DFT results

Q: What does r²SCAN shifted to the HSE06 gap give for CsRbK2V2O7 (C2/m)?
A: The n(589 nm) at 43° from c is 1.73, the refractive index nb at 589 nm is 1.81 and the refractive index for 589 nm light polarised at an angle of 29° to the a-axis is 1.83.

Q: What does r²SCAN+rVV10 shifted to the HSE06 gap give for C18H24CuN6O10 (P-1)?
A: The refractive index for 589 nm light polarised at an angle of 28° to the a-axis is 1.50, the n(589 nm) at 31° from c is 1.78 and the principal refractive index at 589 nm (39° from b) is 1.91.